{"compound": "C16H20O2", "space_group": "P-1", "method": "r²SCAN+rVV10", "electron effective mass for density of states calculations [m₀]": 9.0, "effective density of states for electrons at room temperature [cm⁻³]": 6.8e+20, "energy separation to the next conduction band [eV]": 0.43, "hole effective mass mh* [m₀]": 4.5, "m*_DOS,h [m₀]": 4.7, "effective DOS Nv (T = 300 K) [cm⁻³]": 2.6e+20}
{"compound": "In₂P₂S₆", "space_group": "#7", "method": "r²SCAN+rVV10", "electron effective mass for density of states calculations [m₀]": 2.6, "effective density of states for electrons at room temperature [cm⁻³]": 1e+20, "energy separation to the next conduction band [eV]": 0.18, "hole effective mass mh* [m₀]": 1.1, "m*_DOS,h [m₀]": 1.8, "effective DOS Nv (T = 300 K) [cm⁻³]": 6e+19}
{"compound": "CsFeHfS₃", "space_group": "#2", "method": "r2SCAN", "electron effective mass for density of states calculations [m₀]": 3.3, "effective density of states for electrons at room temperature [cm⁻³]": 1.5e+20, "energy separation to the next conduction band of the same spin [eV]": 0.14, "hole effective mass mh* [m₀]": 10, "m*_DOS,h [m₀]": 7.1, "effective DOS Nv (T = 300 K) [cm⁻³]": 4.8e+20}
{"compound": "CdF₆Rb₂Tl₂", "space_group": "#12", "method": "r2SCAN", "electron effective mass for density of states calculations [m₀]": 0.56, "effective density of states for electrons at room temperature [cm⁻³]": 1.1e+19, "energy separation to the next conduction band [eV]": 0.54, "hole effective mass mh* [m₀]": 2.8, "m*_DOS,h [m₀]": 3.0, "effective DOS Nv (T = 300 K) [cm⁻³]": 1.3e+20}
{"compound": "fluorite-type SrCl2", "space_group": "Fm-3m", "method": "r²SCAN+rVV10", "electron effective mass for density of states calculations [m₀]": 1.1, "effective density of states for electrons at room temperature [cm⁻³]": 3e+19, "energy separation to the next conduction band [eV]": 0.72, "hole effective mass mh* [m₀]": 1.1, "m*_DOS,h [m₀]": 3.9, "effective DOS Nv (T = 300 K) [cm⁻³]": 2e+20}
{"compound": "Bi₂K₂MgYb", "space_group": "#115", "method": "r²SCAN+rVV10", "electron effective mass for density of states calculations [m₀]": 0.43, "effective density of states for electrons at room temperature [cm⁻³]": 7.2e+18, "energy separation to the next conduction band [eV]": 0.54, "VB1–VB2 splitting [eV]": 0.00}
{"compound": "FrPaS3", "space_group": "Pm-3m", "method": "r²SCAN+rVV10", "electron effective mass for density of states calculations [m₀]": 7.8, "effective density of states for electrons at room temperature [cm⁻³]": 5.5e+20, "energy separation to the next conduction band [eV]": 0.00, "hole effective mass mh* [m₀]": 0.67, "m*_DOS,h [m₀]": 3.5, "effective DOS Nv (T = 300 K) [cm⁻³]": 1.7e+20}
{"compound": "NaSr2CmTi4O12", "space_group": "P-42m", "method": "r2SCAN", "electron effective mass for density of states calculations [m₀]": 0.65, "effective density of states for electrons at room temperature [cm⁻³]": 1.3e+19, "energy separation to the next conduction band of the same spin [eV]": 0.21, "E_CBM(opposite spin) − E_CBM [eV]": 0.11, "hole effective mass mh* [m₀]": 3.0, "m*_DOS,h [m₀]": 3.8}
{"compound": "AmF₆LiNi", "space_group": "#163", "method": "r²SCAN+U", "electron effective mass for density of states calculations [m₀]": 16, "effective density of states for electrons at room temperature [cm⁻³]": 1.6e+21, "energy separation to the next conduction band of the same spin [eV]": 0.00, "E_CBM(opposite spin) − E_CBM [eV]": 2.63, "m*_DOS,h [m₀]": 23, "effective DOS Nv (T = 300 K) [cm⁻³]": 2.7e+21}
{"compound": "Na₂O₈PdS₂", "space_group": "#2", "method": "r2SCAN", "electron effective mass for density of states calculations [m₀]": 19, "effective density of states for electrons at room temperature [cm⁻³]": 2e+21, "energy separation to the next conduction band [eV]": 3.37, "hole effective mass mh* [m₀]": 12, "m*_DOS,h [m₀]": 14, "effective DOS Nv (T = 300 K) [cm⁻³]": 1.3e+21}
{"compound": "C₆H₂Cl₄InN₂S₄", "space_group": "#63", "method": "r²SCAN+rVV10", "electron effective mass for density of states calculations [m₀]": 5.2, "effective density of states for electrons at room temperature [cm⁻³]": 3e+20, "energy separation to the next conduction band of the same spin [eV]": 0.00, "hole effective mass mh* [m₀]": 13, "m*_DOS,h [m₀]": 10, "effective DOS Nv (T = 300 K) [cm⁻³]": 8.4e+20}
{"compound": "C₆H₆N₄NiS₂", "space_group": "#19", "method": "r²SCAN+rVV10", "electron effective mass for density of states calculations [m₀]": 13, "effective density of states for electrons at room temperature [cm⁻³]": 1.2e+21, "energy separation to the next conduction band of the same spin [eV]": 0.00, "E_CBM(opposite spin) − E_CBM [eV]": 2.06, "hole effective mass mh* [m₀]": 10, "m*_DOS,h [m₀]": 7.2}
{"compound": "Ba₂KP₅", "space_group": "#36", "method": "r²SCAN+rVV10", "electron effective mass for density of states calculations [m₀]": 1.2, "effective density of states for electrons at room temperature [cm⁻³]": 3.4e+19, "energy separation to the next conduction band [eV]": 0.22, "hole effective mass mh* [m₀]": 0.76, "m*_DOS,h [m₀]": 1.1, "effective DOS Nv (T = 300 K) [cm⁻³]": 3.1e+19}
{"compound": "Cs₃FHI", "space_group": "#11", "method": "r²SCAN+rVV10", "electron effective mass for density of states calculations [m₀]": 1.9, "effective density of states for electrons at room temperature [cm⁻³]": 6.4e+19, "energy separation to the next conduction band [eV]": 0.05, "hole effective mass mh* [m₀]": 15, "m*_DOS,h [m₀]": 16, "effective DOS Nv (T = 300 K) [cm⁻³]": 1.7e+21}
{"compound": "C₆H₈ClNO", "space_group": "#14", "method": "r²SCAN+rVV10", "electron effective mass for density of states calculations [m₀]": 18, "effective density of states for electrons at room temperature [cm⁻³]": 1.9e+21, "energy separation to the next conduction band [eV]": 0.00, "hole effective mass mh* [m₀]": 26, "m*_DOS,h [m₀]": 20, "effective DOS Nv (T = 300 K) [cm⁻³]": 2.2e+21}
{"compound": "CuInHfSeS2", "space_group": "Cmcm", "method": "r2SCAN", "electron effective mass for density of states calculations [m₀]": 1.3, "effective density of states for electrons at room temperature [cm⁻³]": 3.5e+19, "energy separation to the next conduction band [eV]": 0.05, "hole effective mass mh* [m₀]": 0.71, "m*_DOS,h [m₀]": 1.4, "effective DOS Nv (T = 300 K) [cm⁻³]": 4.3e+19}